When a single Ru adatom on W(110) with Pt in a quarter of its top layer is calculated with r²SCAN+rVV10 (remark: the added element's arrangement is assumed), the distance to the nearest W atom (at its lowest site) is 2.38 Å, the height above the clean surface's outermost atom (at its lowest site) is 1.79 Å, the Bader charge (at its lowest site) is -0.53 e and the magnitude of its Hirshfeld spin moment (at its lowest site) is 0.00 μB.

We ran rev-vdW-DF2 on an isolated F atom on pristine W₂N(001) (tetragonal, prototype β-Mo₂N) (remark: the surface is metastable, as it has a lower form) and found that its distance to the nearest W atom (at the easiest hop's saddle) is 2.10 Å, its height above the clean surface's outermost atom (at the easiest hop's saddle) is 1.40 Å, its Bader charge (at the easiest hop's saddle) is -0.72 e and its magnitude of its Hirshfeld spin moment (at the easiest hop's saddle) is 0.00 μB.

When a single Cu adatom on one layer of pseudomorphic W on Ru(0001) is calculated with r²SCAN+rVV10 (remark: the added element's arrangement is assumed), the distance to the nearest W atom (at the easiest hop's saddle) is 2.49 Å, the height above the clean surface's outermost atom (at the easiest hop's saddle) is 2.04 Å, the Bader charge (at the easiest hop's saddle) is -0.10 e and the magnitude of its Hirshfeld spin moment (at the easiest hop's saddle) is 0.00 μB.

We ran PBEsol on a single Rh adatom at an A step (with a square microfacet), with W in every second site of its edge, of Rh(111) (remark: the added element's arrangement is assumed) and found that its distance to the nearest W atom (at the step's foot) is 2.45 Å, its Bader charge (at the step's foot) is -0.18 e and its magnitude of its Hirshfeld spin moment (at the step's foot) is 0.00 μB.

When a single Cu adatom on one layer of pseudomorphic W on Ta(110) is calculated with r²SCAN+rVV10 (remark: the added element's arrangement is assumed), the distance to the nearest W atom (at the easiest hop's saddle) is 2.47 Å, the height above the clean surface's outermost atom (at the easiest hop's saddle) is 1.91 Å, the Bader charge (at the easiest hop's saddle) is -0.24 e and the magnitude of its Hirshfeld spin moment (at the easiest hop's saddle) is 0.00 μB.

When a single O adatom supported on a WSe₂ monolayer sheet is calculated with r²SCAN+rVV10 (remark: the saddle lies beneath the surface), the distance to the nearest W atom (at the easiest hop's saddle) is 1.94 Å, the height above the clean surface's outermost atom (at the easiest hop's saddle) is -2.49 Å, the Bader charge (at the easiest hop's saddle) is -1.05 e and the magnitude of its Hirshfeld spin moment (at the easiest hop's saddle) is 0.00 μB.

When a lone W adatom on a single pseudomorphic W layer supported on Mo(110) is calculated with r²SCAN+rVV10 (remark: the added element's arrangement is assumed), the distance to the nearest W atom (at the easiest hop's saddle) is 2.39 Å, the height above the clean surface's outermost atom (at the easiest hop's saddle) is 1.87 Å, the Bader charge (at the easiest hop's saddle) is -0.14 e and the magnitude of its Hirshfeld spin moment (at the easiest hop's saddle) is 0.00 μB.